Relaxed structures from a DFT study of interstitial Zn at the P core of the 30° Shockley partial in GaP (F-43m)

They can include metastable forms and reference structures, such as a clean host or a free molecule. Learned potentials proposed many of the starting structures, and made any amorphous part.

The defect in the dipole's cell (Ga288P288Zn, charge +2), relaxed in r2SCAN:
577
Lattice="20.6184 -18.908 0.9328 19.5518 18.908 -0.8187 0 0 15.4207" pbc="T T T"
P 12.023 9.054 -0.348
Ga 27.622 9.823 -0.277
P 16.542 5.895 -0.176
Ga 25.443 6.667 -0.197
P 18.744 9.032 -0.156
P 25.412 9.026 -0.201
Ga 14.276 9.832 -0.224
Ga 20.973 9.81 -0.151
P 14.29 12.194 -0.198
P 21.073 2.741 -0.065
Ga 16.61 3.539 -0.108
Ga 23.291 3.528 -0.091
P 23.225 5.885 -0.144
Ga 18.777 6.674 -0.143
P 20.968 12.171 -0.118
Ga 23.189 12.946 -0.147
Ga 16.535 12.972 -0.126
P 23.204 15.309 -0.076
Ga 21.182 0.384 0.046
P 16.592 15.331 -0.043
Ga 18.832 16.128 -0.019
P 12.474 -0.446 0.14
Ga 14.633 0.393 0.056
Ga 25.826 -2.742 0.229
Ga 12.496 -2.817 0.279
P 30.427 -3.443 0.387
Ga 10.316 -6.068 0.451
Ga 30.412 -5.823 0.476
P 10.347 -3.748 0.455
P 8.07 -6.742 0.568
Ga 5.856 -2.821 0.674
Ga 32.697 -2.697 0.826
P 5.884 -0.43 0.785
Ga 3.733 0.397 0.921
P 39.641 -0.41 1.058
Ga 37.436 0.394 1.117
Ga 6.263 3.476 1.144
P 32.869 -0.354 1.227
P 4.016 2.755 1.157
P 6.356 5.919 1.279
Ga 33.163 3.602 1.441
Ga 8.693 6.765 1.393
P 33.199 5.951 1.477
Ga 10.919 9.887 1.55
P 9.223 -0.61 1.605
P 10.999 2.69 1.625
P 30.953 2.885 1.609
P 13.178 5.888 1.646
Ga 28.76 6.725 1.61
P 28.743 9.072 1.63
Ga 13.239 3.524 1.74
P 26.561 5.899 1.723
Ga 15.427 6.684 1.739
P 15.393 9.043 1.718
Ga 24.304 9.805 1.735
P 17.729 2.746 1.842
P 24.408 2.745 1.84
Ga 26.617 3.537 1.777
P 19.889 5.887 1.793
Ga 22.115 6.668 1.784
P 22.082 9.027 1.773
Ga 17.634 9.822 1.77
P 17.639 12.182 1.804
P 24.295 12.165 1.763
Ga 19.871 12.964 1.82
P 28.887 -0.391 1.883
Ga 24.537 0.388 1.937
Ga 19.956 3.529 1.851
P 19.914 15.326 1.901
Ga 22.139 16.114 1.882
P 15.653 -0.402 2.035
P 22.324 -0.403 1.974
Ga 11.319 0.359 1.999
Ga 17.866 0.39 1.993
P 18.007 -16.144 2.121
Ga 20.223 -15.345 2.088
P 20.232 -3.542 2.108
Ga 15.78 -2.762 2.134
Ga 22.455 -2.758 2.109
P 20.284 -12.984 2.163
Ga 15.858 -12.182 2.222
Ga 22.5 -12.183 2.168
P 15.864 -9.826 2.245
P 22.539 -9.828 2.201
Ga 18.081 -9.041 2.203
Ga 24.763 -9.034 2.238
P 18.064 -6.684 2.187
P 24.774 -6.68 2.217
Ga 20.284 -5.899 2.171
P 13.574 -3.564 2.223
P 26.973 -3.532 2.198
Ga 29.206 -2.705 2.239
Ga 30.941 0.628 2.242
Ga 13.612 -5.926 2.264
Ga 27.01 -5.887 2.287
Ga 9.191 -2.909 2.309
P 29.282 -9.807 2.389
Ga 11.418 -9.08 2.371
P 11.405 -6.729 2.398
P 31.539 -6.652 2.442
Ga 6.957 -5.972 2.509
P 6.972 -3.613 2.555
Ga 7.196 0.278 2.592
Ga 33.796 -5.901 2.652
P 33.841 -3.544 2.735
Ga 36.106 -2.775 2.826
P 2.724 -0.419 2.86
Ga 0.524 0.395 2.917
P 36.339 -0.418 3.027
Ga 34.144 0.363 3.124
P 7.516 2.667 3.199
Zn 7.535 5.065 3.186
P 34.247 2.753 3.326
Ga 32.095 6.719 3.425
Ga 9.89 3.374 3.54
Ga 29.887 3.694 3.548
P 9.808 5.84 3.476
P 29.858 6.018 3.539
P 12.022 9.068 3.515
Ga 12.132 6.713 3.562
Ga 14.282 9.841 3.636
Ga 27.633 9.828 3.575
P 14.362 2.739 3.708
P 27.728 2.756 3.697
P 16.537 5.889 3.684
P 23.232 5.888 3.709
Ga 18.775 6.673 3.714
Ga 25.45 6.677 3.656
P 18.746 9.033 3.699
P 25.418 9.036 3.652
Ga 20.977 9.815 3.705
P 14.283 12.203 3.662
P 20.982 12.179 3.736
Ga 16.529 12.974 3.734
Ga 23.207 12.961 3.709
Ga 27.803 0.374 3.827
P 21.078 2.743 3.787
Ga 16.605 3.529 3.752
Ga 23.294 3.529 3.762
P 16.576 15.333 3.823
P 23.256 15.331 3.779
Ga 18.813 16.126 3.842
P 19.005 -0.402 3.912
P 25.606 -0.404 3.904
Ga 14.485 0.384 3.936
Ga 21.213 0.387 3.892
P 21.321 -16.142 4.014
Ga 23.547 -15.344 4.029
Ga 19.114 -2.759 4.027
P 12.237 -0.423 4.043
Ga 16.899 -15.348 4.066
P 16.957 -12.984 4.133
P 23.604 -12.985 4.105
Ga 19.172 -12.191 4.101
P 19.192 -9.831 4.128
Ga 21.412 -9.04 4.126
P 21.406 -6.684 4.108
Ga 16.95 -5.906 4.117
Ga 23.635 -5.9 4.132
P 16.901 -3.549 4.058
P 23.586 -3.546 4.06
Ga 12.443 -2.783 4.139
Ga 25.816 -2.751 4.093
Ga 25.792 -12.138 4.162
P 25.91 -9.8 4.186
Ga 14.755 -9.052 4.185
P 14.737 -6.697 4.176
P 28.172 -6.655 4.244
P 30.442 -3.441 4.239
P 12.545 -9.846 4.267
Ga 28.157 -9.021 4.303
Ga 10.262 -5.912 4.314
Ga 30.419 -5.822 4.335
P 10.223 -3.515 4.327
P 8.062 -6.723 4.424
Ga 5.935 -2.805 4.53
P 6.185 -0.417 4.63
Ga 32.734 -2.729 4.67
Ga 3.924 0.376 4.748
Ga 31.01 0.625 4.723
P 39.577 -0.411 4.932
Ga 37.375 0.397 5.001
P 4.055 2.745 5.01
P 33.061 -0.411 5.073
Ga 6.296 3.455 5.166
P 6.39 5.898 5.172
Ga 33.184 3.608 5.277
P 33.206 5.955 5.333
P 30.989 2.869 5.426
Ga 8.693 6.714 5.419
Ga 10.911 9.882 5.427
P 13.165 5.877 5.534
Ga 28.755 6.733 5.489
P 28.742 9.078 5.493
P 10.982 2.66 5.559
Ga 13.234 3.506 5.612
Ga 26.608 3.541 5.613
P 19.891 5.887 5.648
P 26.556 5.903 5.578
Ga 15.42 6.677 5.598
Ga 22.117 6.667 5.636
P 15.391 9.038 5.574
P 22.081 9.025 5.628
Ga 17.633 9.819 5.625
Ga 24.303 9.801 5.591
P 24.29 12.159 5.625
P 29.066 -0.34 5.729
P 17.735 2.746 5.696
P 24.4 2.745 5.696
Ga 19.96 3.529 5.705
P 17.643 12.179 5.656
Ga 19.874 12.965 5.672
P 19.923 15.327 5.746
Ga 22.148 16.124 5.724
P 15.676 -0.407 5.834
P 22.301 -0.406 5.845
Ga 17.882 0.39 5.814
Ga 24.505 0.388 5.818
P 17.993 -16.142 5.981
Ga 20.212 -15.342 5.952
P 20.28 -12.981 6.023
Ga 22.496 -12.176 6.039
P 18.062 -6.684 6.048
Ga 20.283 -5.9 6.031
P 13.577 -3.569 6.046
P 20.229 -3.544 5.969
Ga 15.781 -2.767 5.974
Ga 22.451 -2.759 5.969
Ga 15.863 -12.179 6.077
P 15.866 -9.824 6.105
P 22.54 -9.822 6.058
Ga 18.082 -9.04 6.062
Ga 24.766 -9.027 6.107
P 24.782 -6.672 6.075
Ga 13.616 -5.93 6.104
Ga 27.021 -5.874 6.146
P 26.996 -3.514 6.051
Ga 29.235 -2.673 6.088
Ga 11.19 0.333 6.056
Ga 11.418 -9.083 6.194
P 11.407 -6.733 6.191
P 29.286 -9.838 6.251
P 31.535 -6.655 6.302
Ga 6.951 -5.979 6.375
Ga 9.16 -2.902 6.375
Ga 33.79 -5.9 6.521
P 6.95 -3.626 6.452
P 33.828 -3.541 6.615
Ga 36.089 -2.764 6.694
P 2.762 -0.409 6.652
Ga 0.555 0.398 6.724
Ga 7.094 0.388 6.691
P 36.269 -0.402 6.925
Ga 34.057 0.421 7.048
P 9.165 -0.606 7.064
P 7.478 2.72 7.059
P 34.235 2.785 7.193
P 9.787 5.845 7.348
Ga 32.087 6.725 7.278
Ga 9.774 3.463 7.38
Ga 29.893 3.591 7.382
P 29.873 5.949 7.384
Ga 12.033 6.685 7.433
P 12.024 9.054 7.373
Ga 27.621 9.824 7.433
P 27.71 2.772 7.542
P 16.542 5.897 7.541
Ga 25.443 6.668 7.514
P 25.412 9.026 7.509
Ga 14.275 9.833 7.492
P 14.291 12.194 7.515
Ga 27.88 0.421 7.62
P 14.387 2.741 7.569
P 21.073 2.741 7.646
Ga 16.615 3.541 7.606
Ga 23.291 3.528 7.62
P 23.225 5.886 7.566
Ga 18.777 6.676 7.569
P 18.745 9.033 7.556
Ga 20.974 9.812 7.56
P 20.97 12.172 7.593
Ga 16.535 12.973 7.586
Ga 23.191 12.95 7.565
P 23.211 15.313 7.637
P 25.666 -0.392 7.731
P 16.593 15.332 7.668
Ga 18.832 16.129 7.692
P 18.966 -0.4 7.776
Ga 14.637 0.392 7.768
Ga 21.182 0.384 7.756
P 21.33 -16.142 7.861
Ga 23.558 -15.35 7.885
Ga 16.898 -15.344 7.929
P 16.884 -3.543 7.916
P 23.596 -3.539 7.913
Ga 19.101 -2.757 7.883
Ga 25.826 -2.742 7.94
P 12.482 -0.45 7.863
P 16.956 -12.981 7.992
P 23.629 -12.987 7.95
Ga 19.172 -12.19 7.961
P 19.196 -9.83 7.984
P 25.918 -9.822 8.037
Ga 14.744 -9.05 8.041
Ga 21.417 -9.039 7.986
P 14.722 -6.691 8.034
P 21.412 -6.683 7.963
Ga 16.939 -5.903 7.974
Ga 23.64 -5.895 7.987
Ga 12.497 -2.82 7.993
Ga 25.836 -12.171 8.095
P 12.525 -9.826 8.122
P 28.169 -6.661 8.1
P 30.427 -3.445 8.099
Ga 28.163 -9.029 8.161
Ga 10.316 -6.067 8.162
Ga 30.412 -5.825 8.194
P 10.348 -3.75 8.168
P 8.069 -6.741 8.278
Ga 5.861 -2.803 8.396
Ga 32.696 -2.698 8.538
P 5.905 -0.42 8.53
Ga 3.756 0.415 8.638
P 39.642 -0.409 8.769
Ga 37.437 0.395 8.828
P 32.868 -0.354 8.938
P 4.054 2.767 8.873
Ga 6.316 3.533 8.957
P 6.394 5.898 9.034
Ga 33.162 3.603 9.152
P 33.198 5.952 9.187
Ga 8.645 6.68 9.225
P 9.218 -0.608 9.327
P 30.953 2.886 9.319
Ga 28.759 6.725 9.32
P 28.743 9.072 9.34
Ga 10.902 9.873 9.275
P 10.993 2.695 9.354
P 13.173 5.894 9.376
P 26.561 5.899 9.433
P 15.392 9.042 9.431
Ga 24.304 9.805 9.446
Ga 13.225 3.533 9.452
Ga 26.617 3.537 9.487
P 19.889 5.887 9.504
Ga 15.416 6.683 9.454
Ga 22.115 6.668 9.494
P 22.082 9.027 9.483
Ga 17.631 9.822 9.481
P 17.64 12.182 9.515
P 24.296 12.164 9.474
Ga 19.871 12.965 9.531
P 28.887 -0.39 9.593
Ga 24.536 0.388 9.647
P 17.73 2.746 9.556
P 24.407 2.746 9.55
Ga 19.956 3.53 9.563
P 19.917 15.328 9.612
Ga 22.141 16.121 9.592
P 15.654 -0.401 9.748
P 22.323 -0.403 9.684
Ga 11.309 0.365 9.71
Ga 17.867 0.391 9.704
P 18.006 -16.144 9.833
Ga 20.223 -15.345 9.804
P 20.232 -3.542 9.818
Ga 15.779 -2.761 9.846
Ga 22.455 -2.757 9.82
P 20.29 -12.984 9.874
Ga 15.857 -12.181 9.933
Ga 22.511 -12.189 9.892
P 22.544 -9.831 9.912
Ga 18.08 -9.041 9.914
P 18.064 -6.684 9.898
P 24.777 -6.684 9.928
Ga 20.284 -5.898 9.882
P 13.575 -3.565 9.937
P 26.973 -3.532 9.909
Ga 29.206 -2.705 9.95
P 15.864 -9.826 9.956
Ga 24.773 -9.04 9.961
Ga 13.611 -5.926 9.975
Ga 27.012 -5.887 10.001
Ga 9.191 -2.9 10.019
Ga 30.94 0.629 9.952
P 29.284 -9.856 10.107
Ga 11.418 -9.08 10.081
P 11.404 -6.729 10.109
P 31.537 -6.661 10.155
Ga 6.957 -5.97 10.219
P 6.975 -3.615 10.268
Ga 7.218 0.379 10.334
Ga 33.792 -5.905 10.365
P 33.84 -3.546 10.446
Ga 36.105 -2.777 10.536
P 2.729 -0.414 10.568
Ga 0.53 0.399 10.626
P 36.337 -0.419 10.737
Ga 34.144 0.363 10.835
P 7.503 2.702 10.856
P 34.246 2.753 11.037
Ga 32.095 6.719 11.135
Ga 9.781 3.447 11.2
P 9.782 5.837 11.17
P 29.858 6.018 11.249
P 12.021 9.049 11.224
Ga 29.887 3.695 11.258
Ga 12.024 6.674 11.273
Ga 14.268 9.834 11.345
Ga 27.634 9.826 11.285
P 14.355 2.742 11.419
P 27.728 2.756 11.408
P 16.536 5.889 11.394
P 23.232 5.888 11.419
Ga 18.772 6.672 11.424
Ga 25.45 6.677 11.366
P 18.745 9.032 11.41
P 25.418 9.035 11.363
Ga 20.975 9.814 11.415
P 14.281 12.198 11.372
P 20.981 12.177 11.446
Ga 16.525 12.972 11.444
Ga 23.205 12.96 11.418
Ga 27.802 0.375 11.537
P 21.078 2.743 11.498
Ga 16.597 3.53 11.463
Ga 23.294 3.529 11.473
P 16.574 15.332 11.533
P 23.255 15.328 11.487
P 19.005 -0.402 11.623
P 25.605 -0.403 11.614
Ga 14.481 0.389 11.645
Ga 21.213 0.387 11.603
Ga 18.811 16.126 11.551
P 21.327 -16.141 11.723
Ga 23.558 -15.343 11.734
Ga 19.114 -2.758 11.737
Ga 16.898 -15.348 11.776
P 16.958 -12.984 11.843
P 23.635 -12.981 11.815
Ga 19.173 -12.191 11.809
P 19.194 -9.831 11.838
Ga 21.415 -9.042 11.835
P 21.407 -6.685 11.818
Ga 16.95 -5.906 11.828
Ga 23.635 -5.901 11.84
P 16.901 -3.548 11.769
P 23.587 -3.546 11.769
Ga 12.442 -2.778 11.85
Ga 25.816 -2.75 11.802
P 12.235 -0.421 11.752
Ga 25.867 -12.189 11.872
P 25.915 -9.827 11.895
Ga 14.755 -9.052 11.895
P 14.737 -6.698 11.887
P 30.442 -3.441 11.949
P 12.545 -9.846 11.978
Ga 28.156 -9.03 12.001
P 28.172 -6.659 11.952
Ga 10.261 -5.911 12.024
Ga 30.416 -5.823 12.043
P 10.223 -3.515 12.035
P 8.062 -6.726 12.133
Ga 5.932 -2.805 12.24
P 6.182 -0.431 12.329
Ga 32.733 -2.729 12.38
Ga 31.01 0.625 12.433
Ga 3.935 0.385 12.455
P 39.575 -0.411 12.638
Ga 37.374 0.397 12.71
P 4.084 2.752 12.71
P 33.061 -0.412 12.783
Ga 6.333 3.521 12.763
P 6.403 5.892 12.855
Ga 33.184 3.608 12.987
P 33.206 5.955 13.043
Ga 8.646 6.682 13.04
P 30.989 2.869 13.136
Ga 10.902 9.876 13.119
P 10.948 2.673 13.223
P 13.161 5.877 13.225
Ga 28.755 6.733 13.2
P 28.742 9.078 13.204
Ga 13.204 3.509 13.313
Ga 26.608 3.541 13.323
P 26.556 5.902 13.289
Ga 15.408 6.673 13.304
Ga 22.116 6.666 13.346
P 15.389 9.035 13.281
P 22.081 9.024 13.338
Ga 17.63 9.817 13.334
Ga 24.302 9.799 13.301
P 24.289 12.157 13.334
P 29.066 -0.339 13.439
P 17.733 2.746 13.405
P 24.401 2.745 13.407
Ga 19.958 3.529 13.415
P 19.891 5.886 13.357
P 17.641 12.177 13.365
Ga 19.872 12.963 13.381
Ga 22.145 16.122 13.428
P 15.673 -0.406 13.543
Ga 17.88 0.39 13.525
Ga 24.505 0.388 13.528
P 19.92 15.326 13.455
P 22.301 -0.406 13.555
P 17.992 -16.142 13.69
Ga 20.212 -15.343 13.655
P 20.282 -12.982 13.73
Ga 22.501 -12.182 13.73
Ga 20.283 -5.9 13.74
P 20.229 -3.544 13.679
Ga 15.781 -2.765 13.684
Ga 22.451 -2.76 13.678
Ga 15.864 -12.179 13.786
P 15.866 -9.824 13.815
P 22.543 -9.825 13.766
Ga 18.082 -9.041 13.771
Ga 24.772 -9.03 13.8
P 18.063 -6.684 13.758
P 24.782 -6.673 13.783
Ga 13.615 -5.929 13.814
Ga 27.02 -5.872 13.848
P 13.577 -3.569 13.755
P 26.995 -3.512 13.76
Ga 29.235 -2.672 13.796
Ga 11.182 0.358 13.753
P 29.285 -9.855 13.95
Ga 11.418 -9.083 13.904
P 11.407 -6.733 13.901
P 31.534 -6.658 14.009
Ga 6.951 -5.985 14.084
Ga 9.159 -2.902 14.082
Ga 33.788 -5.902 14.228
P 6.951 -3.635 14.157
P 33.828 -3.542 14.324
P 2.754 -0.409 14.35
Ga 36.088 -2.765 14.403
Ga 0.549 0.397 14.43
Ga 7.086 0.383 14.372
P 36.268 -0.402 14.635
P 7.476 2.72 14.71
P 9.16 -0.603 14.765
Ga 34.057 0.421 14.758
P 34.235 2.785 14.903
P 9.789 5.841 14.996
Ga 32.087 6.724 14.988
Ga 9.765 3.456 15.065
Ga 29.894 3.59 15.093
P 29.873 5.949 15.095
Ga 12.037 6.685 15.117
Ga 27.88 0.421 15.33
P 14.379 2.74 15.268
P 27.71 2.772 15.253
P 25.666 -0.392 15.441
P 18.966 -0.4 15.485
P 21.329 -16.143 15.566
Ga 23.558 -15.352 15.558
Ga 16.898 -15.344 15.638
Ga 25.823 -12.164 15.619
P 16.884 -3.543 15.626
P 23.596 -3.539 15.622
Ga 19.101 -2.757 15.593
P 16.956 -12.982 15.701
P 23.619 -12.988 15.659
Ga 19.171 -12.19 15.666
P 19.196 -9.831 15.694
P 25.912 -9.818 15.746
Ga 21.416 -9.039 15.689
P 14.722 -6.691 15.744
P 21.412 -6.683 15.673
Ga 16.939 -5.903 15.684
Ga 23.639 -5.895 15.693
P 12.526 -9.826 15.833
Ga 14.744 -9.05 15.751
Ga 28.156 -9.022 15.834
P 28.167 -6.655 15.805
